First-principles data

Formula, Space group, System, Theory, Remark, Result
trigonal YOF, -, "Y-site Mo, Δμ_i = 0 for all elements, relative to the elemental phases", rev-vdW-DF2 with HSE06 band edges, not checked against measurements, formation energy with Fermi level in mid gap 6.79 eV; most stable charge with Fermi level in mid gap 1 e
monoclinic HfO₂, P2₁/c, "Hf-site K, Δμ_i = 0 for all elements, relative to the elemental phases", rev-vdW-DF2 with HSE06 band edges, not checked against measurements, formation energy with Fermi level in mid gap 8.46 eV; most stable charge with Fermi level in mid gap -3 e
anatase TiO2, I41/amd, "Pt on Ti's site, with the pure elements as reservoirs", rev-vdW-DF2 with HSE06 band edges, not checked against measurements, formation energy with Fermi level in mid gap 8.95 eV; most stable charge with Fermi level in mid gap 0.00 e
4H-SiC, P6₃mc, "C-site Zr, 2a site, 4-fold coordinated by Si, average neighbour distance 1.89 Å, with elemental reservoirs", rev-vdW-DF2 with HSE06 band edges, not converged with the cell's size; not checked against measurements, formation energy with Fermi level in mid gap 8.42 eV; most stable charge with Fermi level in mid gap 2 e
zinc-blende Ge₀.₅Si₀.₅, -, "Si-site Zn, Δμ_i = 0 for all elements, relative to the elemental phases", rev-vdW-DF2 with HSE06 band edges, not checked against measurements, formation energy with Fermi level in mid gap 1.09 eV; most stable charge with Fermi level in mid gap -2 e
zinc-blende InAs, F4̄3m, "In-site Gd, Δμ_i = 0 for all elements, relative to the elemental phases", HSE06 hybrid DFT, the guest's 4f shell is frozen; not checked against measurements, formation energy with Fermi level in mid gap -1.12 eV; most stable charge with Fermi level in mid gap 0.00 e; formation energy with Fermi level at valence band top (charge 0) -1.12 eV
2H-MoTe2, P63/mmc, "Sb on Te's site, with the pure elements as reservoirs", HSE06 hybrid DFT, not checked against measurements, formation energy with Fermi level in mid gap 0.92 eV; most stable charge with Fermi level in mid gap -1 e; formation energy with Fermi level at valence band top (charge 0) 1.32 eV; formation energy with Fermi level at valence band top (charge -1) 1.53 eV
cubic SrTiO₃, -, "Ti-site Hf, Δμ_i = 0 for all elements, relative to the elemental phases", r2SCAN with HSE06 band edges, not checked against measurements, formation energy with Fermi level in mid gap -0.62 eV; most stable charge with Fermi level in mid gap 0.00 e
ordered GeSe₀.₇₅S₀.₂₅, P1̄, "Ge-site La, ordered alloy, 2i site coordinated by 1 S and 2 Se, average bond length 2.53 Å, elemental reservoirs", r2SCAN+rVV10 with HSE06 band edges, not converged with the cell's size; not checked against measurements, formation energy with Fermi level in mid gap -4.37 eV; most stable charge with Fermi level in mid gap 1 e
GeAsSe, Pnna, "C at an interstitial site, under the most favourable growth conditions for the dopant, Δμ_C = 0 eV relative to the elemental phase", r2SCAN+rVV10 with HSE06 band edges, a lower state may be missing; not checked against measurements, formation energy with Fermi level in mid gap 3.27 eV
alpha-Al₂O₃, -, "Al-site Fe, Δμ_i = 0 for all elements, relative to the elemental phases", r2SCAN with HSE06 band edges, not checked against measurements, formation energy with Fermi level in mid gap 4.61 eV; most stable charge with Fermi level in mid gap 0.00 e
wurtzite AlN, -, "Ar at an interstitial site, Δμ_i = 0 for all elements, relative to the elemental phases", rev-vdW-DF2 with HSE06 band edges, a lower state may be missing; not converged with the cell's size; not checked against measurements, formation energy with Fermi level in mid gap 10.16 eV; most stable charge with Fermi level in mid gap 0.00 e
ordered inverse spinel Zn₂SnO₄, P4₁22, "Zn-site In, 4a site, 6-fold coordinated by O, average neighbour distance 2.13 Å, with elemental reservoirs", r2SCAN with HSE06 band edges, not checked against measurements, formation energy with Fermi level in mid gap -1.05 eV; most stable charge with Fermi level in mid gap 1 e
cubic ZnTe, -, "Zn-site B, Δμ_i = 0 for all elements, relative to the elemental phases", rev-vdW-DF2 with HSE06 band edges, not checked against measurements, formation energy with Fermi level in mid gap 2.79 eV; most stable charge with Fermi level in mid gap 1 e
3R-MoS₂, R3m, "Mo-site In, Δμ_i = 0 for all elements, relative to the elemental phases", r2SCAN+rVV10 with HSE06 band edges, not checked against measurements, formation energy with Fermi level in mid gap 4.92 eV; most stable charge with Fermi level in mid gap -1 e
tetragonal PbTiO3, P4mm, "Hf on Ti's site, with the pure elements as reservoirs", r2SCAN with HSE06 band edges, not checked against measurements, formation energy with Fermi level in mid gap -0.81 eV; most stable charge with Fermi level in mid gap 0.00 e